{"formula": "V_O–H complex near the a-Al2O3/a-SiO2 interface", "case": "a-SiO2 side of interface 1, d = 0.5 Å", "xc": "HISS", "remark": "one site in one model; shallow levels aren't counted; the passivant doesn't stay bonded at the defect; includes a wider rearrangement of the stack; its depth differs with its charge", "equilibrium charge state for EF = E_VBM of a-Al2O3 [e]": 3, "stable charge q with the Fermi energy at the amorphous Al2O3 conduction-band edge [e]": -1}